Calculated properties

Within rev-vdW-DF2, the loss of one H atom from adsorbed CH2NC(CH3)NC to the Ni(111) surface, leaving CHNC(CH3)NC* and H* is found to have a breaking C-H bond distance at the TS of 1.64 Å, a modulus of the imaginary harmonic frequency of the transition structure on a rigid slab of 861 cm^-1, a net Bader charge on the adsorbate in the activated complex of -0.80 e and a ZPE correction to Ea,fwd of -0.15 eV.
Within rev-vdW-DF2, the reaction SiHI3* → SiI3* + H* on Si-terminated C49-TiSi2(021) (axes a < c < b) is found to have a breaking Si-H bond distance at the TS of 1.57 Å, a modulus of the imaginary harmonic frequency of the transition structure on a rigid slab of 135 cm^-1, a net Bader charge on the adsorbate in the activated complex of -0.16 e and a ZPE correction to Ea,fwd of -0.03 eV.
(cyclopentadienyl)tris(dimethylamido)hafnium adsorbed on a full inhibitor layer of acetic acid (bound by AcOH → C2H3O2* + ½ H2; 7.4 per nm²), less one molecule per cell, on bare tungsten(110) (1.48 nm² cell, gas at 10 Pa) was studied in transition-state theory on optB88-vdW//r2SCAN+rVV10 (remark: not checked against measurements; with estimated vibrations), where its log10(equilibrium coverage) of the molecularly adsorbed species at 250 °C, as a fraction of sites and with reactions neglected equals -9.7.
the loss of one F atom from adsorbed SiF3 to the Rh(211) surface, leaving SiF2* and F* was studied in harmonic transition-state theory on r2SCAN+rVV10//rev-vdW-DF2 (remark: the same calculation in rev-vdW-DF2 missed its lab check on barriers; the slab's lower magnetic state isn't used), where its base-10 logarithm of the forward reaction rate constant in s⁻¹ at 200 °C equals 5.3, its base-10 logarithm of the forward reaction rate constant in s⁻¹ at 300 °C equals 6.6, its base-10 logarithm of the forward reaction rate constant in s⁻¹ at 400 °C equals 7.5 and its log10 of the site-normalized backward rate constant in s⁻¹ at unit coverages, 300 °C equals 8.6.
Within PBEsol + non-self-consistent spin-orbit coupling on rescaled r2SCAN geometries, an isolated 1.11 nm thick (111) slab of Ir in No. 225 (5 atomic layers, with 7.8 O atoms/nm² adsorbed in an ordered layer on the top face, 300 K, current along [1-21]) (remark: not checked against measurements) is found to have a ballistic Landauer conductance per unit width at μ − EF = -0.2 eV of 19.9 G₀/nm, a ballistic Landauer conductance per unit width at μ − EF = -0.1 eV of 19.5 G₀/nm, a ballistic Landauer conductance per unit width at μ − EF = +0.1 eV of 19.4 G₀/nm and a ballistic Landauer conductance per unit width at μ − EF = +0.2 eV of 18.0 G₀/nm.
Within RPBE on rescaled r2SCAN geometries, H migration by the interstitial mechanism in NbN in P-6m2 (remark: not checked against measurements) is found to have a [001] migration barrier ΔE_mig without zero-point vibrational energy (ZPVE) of 1.31 eV and a ZPE-corrected migration barrier in the [001] direction (ZPE from r2SCAN) of 1.23 eV.
the vapor-phase oxidative addition (OA) step PtCl2(CO)2 + HI → PtHCl2I(CO)2 was studied in transition-state theory with Eckart tunneling on r2SCAN-D4//ωB97X-D3(BJ) (remark: the same calculation in ωB97M-V missed its lab check on rates; may be far slower at low pressure), where its log10(k∞/cm³ molecule⁻¹ s⁻¹) at 100 °C equals -29.8, its log10(k∞/cm³ molecule⁻¹ s⁻¹) at 200 °C equals -26.3, its log10(k∞/cm³ molecule⁻¹ s⁻¹) at 300 °C equals -24.0 and its log10(k∞/cm³ molecule⁻¹ s⁻¹) at 400 °C equals -22.3.
Substitutional As on the O site (AsO) in alpha-Al2O3 in No. 167 (in the growth that favours it most, with chemical potentials relative to the elements of 0 eV for As and -4.68 eV for O) was studied in r2SCAN with HSE06 band edges (remark: an unsure finite-size correction; not checked against measurements), where its defect formation energy at the valence band maximum (q = +5) equals -8.20 eV, its defect formation energy at the valence band maximum (q = +4) equals -5.00 eV and its defect formation energy at the valence band maximum (q = +3) equals -2.80 eV.
A surface O atom (bonded to Si, and to Al of the adsorbate; 0.4 Å below the adsorbate-free surface's top heavy atom) beside the adsorbed product of the step O-AlCl2* + NH3 → O-AlCl(NH2)* + HCl (earlier: AlCl3 monomer binds at O-H and loses Cl as HCl) on α-cristobalite SiO2(101) with 4.9 single silanols per nm² (coverage 0.61 per nm²) was studied in r2SCAN+rVV10 (remark: the product may have lower forms), where its r(O-Si) equals 1.59 Å and its O(surface)-Al(adsorbate) bond distance equals 1.71 Å.
Within scalar-relativistic ωB97M-V, an isolated neutral V–Sr atom pair (lowest electronic state found, head-on collision, by centre-of-mass energy) (remark: not checked against measurements) is found to have a classical turning point at 1 eV of 2.233 Å, a classical turning point at 3 eV of 1.920 Å, a classical turning point at 10 eV of 1.610 Å, a classical turning point at 30 eV of 1.336 Å, a classical turning point at 100 eV of 1.051 Å and a classical turning point at 300 eV of 0.810 Å.
An In atom (neighbours O at 2.08, 2.09, 2.12, 2.24 and 2.29 Å; nearest metal Zn at 3.15 Å; 4.44 Å from the defect) at an O vacancy (charge +1; the missing O was bonded to 3 In and 1 Ga; nearest metals Ga at 1.8 Å, In at 2.4 Å, In at 2.4 Å, In at 2.5 Å and Ga at 3.6 Å) in amorphous InGaZnO_x (In/Ga/Zn molar ratio 2/1/2) was studied in HSE06 on r2SCAN geometries (remark: not checked against measurements; a learned potential made the glass; this method's Ga and In couplings were 30 to 70% too small in two measured radicals; the isotropic part lacks core polarization; this form is never the stable one in HSE06), where its ¹¹⁵In Fermi contact hyperfine coupling equals 85.5 MHz, its principal value of A(¹¹⁵In) with the smallest magnitude equals 84.3 MHz, its principal hyperfine parameter Aii of ¹¹⁵In (second largest in magnitude) equals 84.9 MHz and its ¹¹⁵In A-tensor principal value (largest by absolute value) equals 87.2 MHz.
Substitutional Ca on the Hf site (CaHf) in monoclinic HfO2 in No. 14 (charge -2, no free-carrier scattering, 1e20 defects/cm³, averaged over directions) was studied in PBEsol (partly with r2SCAN force constants) + T-matrix and Boltzmann transport (remark: the same calculation in r2SCAN missed its lab check on dopants that give free carriers; the defect's scattering is probably a little low; the host's anharmonic force constants fit less well than usual), where its suppression of the phonon thermal conductivity at 300 K equals 12 % and its 300 K thermal resistivity rise due to defects equals 10 m K/kW.